DFT-r2SCAN predicts that MgSiF6 in R-3 has an E_form of -3.6 eV atom⁻¹.